DFT results

Formula & System & Method & Remark & Result \\
\hline
aqueous-phase scission of the aluminum–nitrogen bond in AlF2(H2O)-NHAl(OH)2(H2O) (a molecular model for AlN) by the F⁻ ion & 3 additional explicit water molecules, 1 M etchant, pathway in which the metal first binds the incoming group & r2SCAN-D4/SMD//B3LYP-D4 & this method missed its lab check; the change with temperature is unreliable; the metal has fewer neighbors than in many solids, so may react far more easily than its film; the metal may hold too few waters; ωB97M-V's barriers on metals are below measured ones; forms with a further bridge, which can be much lower, were left out & log10 k (Eyring, per bond, k in s⁻¹, 80 °C, 1 M etchant) 5.8 \\
aqueous-phase scission of the gallium–oxygen bond in GaF2(H2O)-OGa(OH)2(H2O) (a molecular model for Ga2O3) by H2O2 (whose oxygen–oxygen bond stays intact) & 3 additional explicit water molecules, 1 M etchant, pathway in which the metal first binds the incoming group & LC-ωPBE-D3(BJ)/SMD//B3LYP-D4 & this method missed its lab check; the change with temperature is unreliable; the metal has fewer neighbors than in many solids, so may react far more easily than its film; the metal may hold too few waters; ωB97M-V's barriers on metals are below measured ones; forms with a further bridge, which can be much lower, were left out & log10 k (Eyring, per bond, k in s⁻¹, 80 °C, 1 M etchant) 5.7 \\
cleavage of the Si–O bond of a Si(OH)2-O unit in the ring cluster Si(OH)2O(SiH2O)4 (modelling SiO2) by HF2⁻ in aqueous solution & associative attack at 1 molar etchant, with 3 more water molecules included explicitly & PBE0-D3(BJ)/SMD//B3LYP-D4 & this method missed its lab check; the change with temperature is unreliable; rough, as its top isn't a saddle & log10 k (Eyring, per bond, k in s⁻¹, 80 °C, 1 M etchant) 4.6 \\
the aqueous oxidation of the Ge-Ge bond of GeH2(OH)-GeH3 (a cluster model of germanium) by ClO⁻ & 3 further explicit waters, etchant at 1 mol/L, multistep oxidation & r2SCAN-D4/SMD//B3LYP-D4 & this method missed its lab check; the change with temperature is unreliable; only the oxidant's O transfer was searched, and its Cl transfer may be much faster; ωB97M-V's barriers for Ge and SiGe are far above those from measured etch rates & log10 k (Eyring, per bond, k in s⁻¹, 80 °C, 1 M etchant) 3.7 \\
the aqueous oxidation of the In-P bond of In(OH)2(H2O)-PH2 (a cluster model of InP) by Cl2 & 3 further explicit waters, etchant at 1 mol/L, multistep oxidation & PBE0-D3(BJ)/SMD//B3LYP-D4 & this method missed its lab check; the change with temperature is unreliable; a lower path may exist; the metal has fewer neighbors than in many solids, so may react far more easily than its film; the metal may hold too few waters; ωB97M-V's barriers on metals are below measured ones & log10 k (Eyring, per bond, k in s⁻¹, 80 °C, 1 M etchant) 11.2 \\
In-P bond breaking by acid hydrolysis (H3O⁺, aqueous) in the In(OH)2(H2O)-PH2 cluster model of InP & 1 M etchant, +3 explicit H2O, hydrolytic cleavage & LC-ωPBE-D3(BJ)/SMD//B3LYP-D4 & this method missed its lab check; the change with temperature is unreliable; the metal has fewer neighbors than in many solids, so may react far more easily than its film; the metal may hold too few waters; ωB97M-V's barriers on metals are below measured ones & log10 k (Eyring, per bond, k in s⁻¹, 80 °C, 1 M etchant) 2.7; log10 k (Eyring, per bond, k in s⁻¹, 160 °C, 1 M etchant) 4.7 \\
aqueous SiF3-NHSi(CH3)3 + HF2⁻ reaction (Si–N cleavage, SiCN cluster model) & associative attack at 1 molar etchant, with 3 more water molecules included explicitly & r2SCAN-D4/SMD//B3LYP-D4 & this method missed its lab check; the change with temperature is unreliable; ωB97M-V's Si-N barriers are far below those from measured etch rates & log10 k (Eyring, per bond, k in s⁻¹, 80 °C, 1 M etchant) 7.6 \\
the aqueous cleavage of the Si-O bond of Si-OH at a corner of the cube Si8O12, whose other corners bear H (a cluster model of SiO2) by HF2⁻ & 3 further explicit waters, etchant at 1 mol/L, associative path & PBE0-D3(BJ)/SMD//B3LYP-D4 & this method missed its lab check; the change with temperature is unreliable & log10 k (Eyring, per bond, k in s⁻¹, 80 °C, 1 M etchant) 2.0 \\